Simulation summary

| compound | case | theory | remark | result |
|---|---|---|---|---|
| free-standing (001) slab of tetragonal (P42/nmc) HfO2 with 8 cation layers | 2 oxygen per 25 Å² of each face exchanged for 2 fluorine apiece, indices for lattice parameters 3.6, 3.6 and 5.2 Å | r²SCAN on r²SCAN+rVV10 geometries | not checked against measurements; the film left that phase as it relaxed, and what it became depends on the search | slab excess energy over the bulk crystal and isolated HF and H2O at 0 K, divided by the combined area of both faces -1.395 J m-2; formation energy relative to bulk monoclinic P21/c and gas-phase HF and H2O at 0 K -129.2 meV per cation; substitution energy per O replaced with 2 F, relative to the clean slab, with HF as reactant and H2O as by-product (negative if exothermic) -2.286 eV; abs. face-to-face vacuum-level offset 0.00 eV |
| rupture of the Si–O linkage of Si(OSiH3)2(OH)-OSiH3 (a molecular model of SiO2) on attack by HF together with HCl in water | 3 additional explicit water molecules, 1 M preassociated etchant, associative pathway | ωB97M-V/SMD//B3LYP-D4 | this method missed its lab check; the change with temperature is unreliable | activation free energy at 80 °C (largest rise from the reactants or any earlier minimum) 73.9 kJ/mol; log10 of the Eyring rate constant per bond (s⁻¹) at 80 °C and 1 M preassociated etchant 1.9 |
| amorphous Al2O3 surface with OH at an areal density of 7.2 nm⁻² | surface Al atom (bonded to 5 O, and to F of the adsorbate; 1.9 Å below the adsorbate-free surface's top heavy atom) beside intact adsorbed HfF4, 0.90 nm⁻² coverage | r²SCAN ΔSCF on r²SCAN+rVV10 geometries | its lab check passed, but had no case like this; one small patch, and a learned potential made the glass; the surface is metastable, as it has a lower form; its calibration, in a metal, may not carry over; a bond of the surface opens | EB(Al 2p3/2) (adsorbate-free surface E_vac = 0, calibrated to one experimental line) 79.86 eV |
| (Al, Mo) co-doped monoclinic ZrO2 (P21/c) with 12.5% Al and 6.25% Mo on the cation sites | σ = 0, single SQS configuration, Zr26Al4Mo2O64 | PBEsol | - | ⟨ε^S⟩, static relative permittivity 23.7; ε_min^S (static, smallest principal value) 17.0; intermediate principal static dielectric constant (strain-clamped) 22.0; largest principal static dielectric constant at fixed strain 32.2 |